DFT results

Formula	Symmetry	System	Method	Remark	Formation energy [eV]
TaNb5C6	P-6	neutral Nb vacancy (site 4 of 4), 36-atom cell, from the pure elements	DFT-PBEsol	-	6.5
In4AsPO10	P1	neutral In vacancy (site 4 of 4), 32-atom cell, from the pure elements	DFT-PBE	-	4.7
Al₂TaNbO₈	Cm	neutral missing oxygen atom (VO) (site 8 of 8), 36 atoms per supercell, pure elements as reference	DFT-PBEsol	-	6.4
K₃ZnH₅	I4/mcm	neutral missing potassium atom (VK) (10-fold site), 36 atoms per supercell, pure elements as reference	MACE-MPA-0 (machine-learned potential)	-	1.4
Al2NP	R-3m	neutral N vacancy, 28-atom cell, from the pure elements	DFT-PBE	doubtful: it includes the strain energy of another functional's geometry	3.6
TiTaAlC	P-3m1	neutral Al-on-C antisite (next to 6 Ti), 32-atom cell, from the pure elements	DFT-PBEsol	-	6.0
CuAlTi₂O₆	R3	neutral missing copper atom (VCu), 40 atoms per supercell, pure elements as reference	DFT-r2SCAN	doubtful: it includes the strain energy of another functional's geometry	-0.3
In₅AlAs₆	P1	neutral aluminum-on-arsenic antisite defect (AlAs) (site 1 of 6), 24 atoms per supercell, pure elements as reference	r²SCAN+D3(BJ)	doubtful	2.4
TiTaAl6	Cmmm	neutral Al-on-Ti antisite, 32-atom cell, from the pure elements	DFT (LDA)	doubtful: it includes the strain energy of another functional's geometry	2.5
HfZrSe₂Te₂	P2/m	neutral missing hafnium atom (VHf), 24 atoms per supercell, pure elements as reference	PET-OMat-S (machine-learned potential)	doubtful: it includes the strain energy of another functional's geometry	4.8
ScCd3	P63/mmc	neutral Cd vacancy, 24-atom cell, Cd-rich	MACE-MPA-0 (machine-learned potential)	-	1.2
RbMnSb	P4/nmm	neutral missing antimony atom (VSb), 24-atom supercell, -1.5% in-plane biaxial strain, (001)-oriented in the ordered crystal's frame, pure-element reservoirs	DFT-PBEsol	-	3.3
In₃AlN₄	P3m1	neutral native nitrogen interstitial (Nᵢ), 32 atoms per supercell, pure elements as reference	PET-OMat-S (machine-learned potential)	-	2.4
Si₄Ge₃Sn	P3m1	neutral missing silicon atom (VSi) (next to 1 Ge and 3 Sn), 32 atoms per supercell, pure elements as reference	PET-OMat-S (machine-learned potential)	-	1.0
willemite-II Si₃N₄	I4̄3d	neutral hydrogen interstitial defect (Hᵢ), Si-rich environment, 28 atoms per supercell	MACE-MPA-0+D3(BJ) (machine-learned potential)	-	0.2
ZrN	P6₃/mmc	neutral missing zirconium atom (VZr), +0.8% biaxial (0001) strain, 36-atom supercell, Zr-rich conditions	DFT-PBEsol	-	4.7
HfTi3Si8	Amm2	neutral Si vacancy (next to 2 Hf, 4 Si and 2 Ti), 36-atom cell, from the pure elements	r²SCAN+rVV10	doubtful: it includes the strain energy of another functional's geometry	1.4
InGaAl₄N₆	Cm	neutral copper interstitial defect (Cuᵢ), 36 atoms per supercell, pure elements as reference	DFT-PBE	doubtful: it includes the strain energy of another functional's geometry	6.2
TiIrO₄	P4̄2₁m	neutral missing iridium atom (VIr), 24 atoms per supercell, pure elements as reference	vdW-DF-cx	doubtful: it includes the strain energy of another functional's geometry	3.5
Al₂SbBi	Pm	neutral missing antimony atom (VSb) (site 1 of 3), 24 atoms per supercell, pure elements as reference	DFT-PBE	-	3.3
Sn2GeSi5	Pmm2	neutral Ge-on-Si antisite (next to 1 Ge, 2 Si and 1 Sn), 32-atom cell, from the pure elements	MACE-MPA-0 (machine-learned potential)	-	-0.1
TaNbO₅	C2/m	neutral missing niobium atom (VNb), 28 atoms per supercell, pure elements as reference	DFT-PBE	-	12.5
ZrSSe	C2/m	neutral native zirconium interstitial (Zrᵢ), 36 atoms per supercell, pure elements as reference	PET-MAD-S 1.6+D3(BJ) (machine-learned potential)	-	-2.6
Ga₆N₅P	P3m1	neutral lithium interstitial defect (Liᵢ), 36 atoms per supercell, pure elements as reference	AM05	doubtful: it includes the strain energy of another functional's geometry	1.4